{"formula": "Sc2PS", "sg": "P4/mmm", "xc": "RPA@r2SCAN", "energy relative to the composition-weighted average of ScS and ScP in their Fm-3m forms [meV atom⁻¹]": -59.60}